crystal  system  functional  remark  result
HCl/Ge(100)-(2×1) with SH and H on opposite ends of each dimer and every SH on the same side of the row  molecular adsorption, coverage 0.78 nm⁻²  r²SCAN+rVV10  -  deformation energy of the surface 0.05 eV; adsorbate preparation energy 0.04 eV; interaction energy of the strained adsorbate and surface in the distortion/interaction analysis -0.43 eV; nonlocal correlation contribution to the adsorption energy (dispersion) -0.11 eV; ZPE change on adsorption 0.04 eV; largest harmonic wavenumber of the adsorbed species 2232 cm^-1
gas-phase dissociation IrMe → Ir + CH3  -  CCSD(T)//ωB97X-D3(BJ)  not checked against measurements  bond strength (BDE, 0 K) 2.87 eV